{"formula": "oxygen interstitial in low-density a-InGaZnO4 with a density of 5.53 g cm⁻³", "case": "site-averaged", "xc": "HSE06 (relaxed in HSE06)", "remark": "a learned potential made the glass; not checked against measurements; it may sooner change its charge at some sites; a lower hop is often missed", "lowest single-hop barrier (charge -2, the spare oxide ion moves on) [eV]": 0.99}
{"formula": "an O vacancy holding one H in amorphous Ga-Sn oxide (Ga:Sn = 1:1)", "case": "mean over sites", "xc": "DD-PBE0", "remark": "a learned potential made the glass; not checked against measurements", "lowest single-hop barrier (charge +1, from H on metal to a hydroxyl) [eV]": 1.18}
{"formula": "H_i defect in amorphous In-Ge oxide, cation ratio In:Ge = 5:1", "case": "site-averaged", "xc": "HSE", "remark": "a learned potential made the glass; not checked against measurements; only 5 of 18 sites gave a value; in r2SCAN it would probably ionise first at some sites", "lowest single-hop barrier (charge -1, from H on metal to a hydroxyl) [eV]": 0.63}